First-principles data

| crystal | system | functional | remark | result |
|---|---|---|---|---|
| am-SiO2 with 4.1 F per nm² of surface | etch step (*O)3SiF + H(g) → (*O)2SiHF + *O• (H• breaking the Si-O back bond, from the Si side), initial bond lengths at one Si site: Si–F 1.56 Å, Si–O 1.61, 1.62, 1.63 Å, cell area 1.45 nm² | HSE06-D3(BJ)//r2SCAN+rVV10 with a CCSD(T) cluster correction | not checked against measurements; one patch of a glass that a learned potential made; one site of one small amorphous model; the surface is metastable, as it has a lower form | adsorption energy before reaction (negative if bound) -0.02 eV; reaction energy (from the separated reactants to the product) 1.13 eV |
| Ge(111):H (1 H per top Ge) | etch step (*Ge)SiH2Cl + HCl(g) → *GeH + SiH2Cl2(g) (HCl breaking the last Si-Ge back bond), lateral cell size: 1.25 nm² | HSE06-D3(BJ)//r2SCAN+rVV10 with a ωB97M-V cluster correction | not checked against measurements | adsorption energy before reaction (negative if bound) -0.21 eV; reaction energy (from the separated reactants to the separated products) -0.44 eV; reaction energy (from the separated reactants to the adsorbed products, before desorption) -0.75 eV; desorption energy of the gaseous product 0.31 eV |
| (0001) surface of β-Si3N4 covered with NH2 (6.0 nm⁻²) and NH (6.0 nm⁻²) | reaction B-N-H* + SiH2Cl2 → B-N-SiH2Cl* + HCl (next cycle's ligand exchange; following N-H* + BCl3 → N-BCl2* + HCl and then N-BCl2* + NH3 → N-BCl(NH2)* + HCl and then N-BCl(NH2)* + NH3 → N-B(NH2)2* + HCl; the grafted B is bonded to one NH of the surface), computational cell spanning 1.50 nm^2 | r2SCAN+rVV10 | not checked against measurements | adsorption energy before reaction (negative if bound) -0.67 eV; reaction energy (from the separated reactants to the separated products) 0.24 eV; reaction energy (from the separated reactants to the separated products, at the best site found) 0.13 eV; reaction energy (from the separated reactants to the adsorbed products, before desorption) -0.96 eV; desorption energy of the gaseous product 1.20 eV |
| Si(110):H (1 H per top Si) | etch step (*Si)(*SiH)SiBr2 + HBr(g) → (*SiH)SiBr3 + *SiH (HBr breaking the Si-Si back bond; once the site has reacted with 1 HBr), lateral cell size: 1.25 nm² | HSE06-D3(BJ)//r2SCAN+rVV10 with a ωB97M-V cluster correction | not checked against measurements | adsorption energy before reaction (negative if bound) -0.25 eV; reaction energy (from the separated reactants to the product) -2.18 eV |